Simulation summary

| Compound | Space group | Functional | Result |
|---|---|---|---|
| Al2Cl8V | C2/c, #15 | r2SCAN+U+rVV10 | elastic modulus c44 8.4 GPa; elastic modulus c55 12.2 GPa; elastic modulus c66 7.9 GPa; elastic modulus c15 -7.9 GPa; elastic modulus c25 -0.8 GPa; elastic modulus c35 -4.9 GPa |
| CrNO5Ta2 | P21, #4 | r2SCAN+U | elastic modulus c46 3.6 GPa |
| F8SbY | P21/m, #11 | r2SCAN | elastic modulus c44 19.4 GPa; elastic modulus c55 26.2 GPa; elastic modulus c66 24.6 GPa; elastic modulus c15 1.5 GPa; elastic modulus c25 0.3 GPa; elastic modulus c35 3.5 GPa |
| Fe3B7O13Cl | R3c | r2SCAN+U | elastic modulus c11 284 GPa; elastic modulus c12 94.7 GPa; elastic modulus c13 85.1 GPa; elastic modulus c33 228 GPa; elastic modulus c44 85.9 GPa; elastic modulus c14 -11.6 GPa |